Simulation summary

O$_{3}$ on the (100) surface of rhodium by detailed balance with unit sticking on rev-vdW-DF2 (remark: this method missed its lab check on binding energies; a stray imaginary mode, so a lower structure may lie near; some starts fell apart, so it may be short-lived) → log10 of the desorption rate constant in s⁻¹ (200 °C) -16.4, log10 of the desorption rate constant in s⁻¹ (300 °C) -10.8, log10 of the desorption rate constant in s⁻¹ (400 °C) -6.9
N,N'-dimethylacetamidinate complex Al(Me-amd)(C$_{2}$H$_{5}$)$_{2}$ adsorbed on the Al-terminated (100) surface of RuAl, Me-amd: N,N'-dimethylacetamidinate by detailed balance with unit sticking on rev-vdW-DF2 (remark: this method missed its lab check on binding energies) → log10 of the desorption rate constant in s⁻¹ (200 °C) 2.0
SiBr$_{3}$I bound to the Si-terminated (210) face of HfSi (unit cell with b < c < a) by detailed balance with unit sticking on RPBE//rev-vdW-DF2 (remark: the same calculation in rev-vdW-DF2 missed its lab check on binding energies; an adsorbate has partly split; a pose with a barely broken bond is lower; some starts fell apart, so it may be short-lived) → log10 of the desorption rate constant in s⁻¹ (200 °C) 4.2, log10 of the desorption rate constant in s⁻¹ (300 °C) 6.2, log10 of the desorption rate constant in s⁻¹ (400 °C) 7.6
cyclo[CH(CH$_{3}$)CH$_{2}$CH$_{2}$CH$_{2}$CH$_{2}$] species on the Al-terminated (110) face of D0₂₃-ZrAl$_{3}$ by detailed balance with unit sticking on rev-vdW-DF2 (remark: this method missed its lab check on binding energies) → log10 of the desorption rate constant in s⁻¹ (200 °C) 11.3, log10 of the desorption rate constant in s⁻¹ (300 °C) 12.0, log10 of the desorption rate constant in s⁻¹ (400 °C) 12.5
cyclo[C(CH2CH3)(SiI3)CHCHCHCH] adsorbed on Ni/Si-terminated NiSi(010) (axes b < a < c) by detailed balance with unit sticking on r²SCAN+rVV10//rev-vdW-DF2 (remark: the same calculation in rev-vdW-DF2 missed its lab check on binding energies) → log10 of the desorption rate constant in s⁻¹ (200 °C) -5.8, log10 of the desorption rate constant in s⁻¹ (300 °C) -1.2, log10 of the desorption rate constant in s⁻¹ (400 °C) 2.0
Ni(Me-amd)2 adsorbed on Al-terminated NiAl(100), Me-amd: N,N'-dimethylacetamidinate by detailed balance with unit sticking on optB88-vdW//rev-vdW-DF2 (remark: the same calculation in rev-vdW-DF2 missed its lab check on binding energies; some starts fell apart, so it may be short-lived) → log10 of the desorption rate constant in s⁻¹ (200 °C) -44.8, log10 of the desorption rate constant in s⁻¹ (300 °C) -32.9, log10 of the desorption rate constant in s⁻¹ (400 °C) -24.6
CH$_{3}$C(CH$_{3}$)NCHCH$_{2}$/Ni$_{2}$Al$_{3}$(10$\bar{1}$1) (Al-terminated) by detailed balance with unit sticking on RPBE//rev-vdW-DF2 (remark: the same calculation in rev-vdW-DF2 missed its lab check on binding energies) → log10 of the desorption rate constant in s⁻¹ (200 °C) 3.3, log10 of the desorption rate constant in s⁻¹ (300 °C) 6.2, log10 of the desorption rate constant in s⁻¹ (400 °C) 8.3
AlH2(N(CH3)2) adsorbed on Al/Cu-terminated η2-CuAl(001) (axes b < c < a) by detailed balance with unit sticking on rev-vdW-DF2 (remark: this method missed its lab check on binding energies) → log10 of the desorption rate constant in s⁻¹ (200 °C) -8.4, log10 of the desorption rate constant in s⁻¹ (300 °C) -3.8, log10 of the desorption rate constant in s⁻¹ (400 °C) -0.5